First-principles data

TaVN2 in No. 174; DFT (PBEsol) (remark: doubtful); density of states within about 0.4 eV of the Fermi energy: 0.256 states/eV per atom
Co5PdNi4 in No. 156, -0.75% biaxial strain parallel to (0001); DFT (PBEsol); magnetic moment: 1.12 μB per atom
PbGe in No. 216, P = 4.5 GPa; DFT (PBEsol); mean atomic volume: 29.8 Å³ per atom
VPO5 in P4/n; PBE+U; calculated E_g (direct): 2.400 eV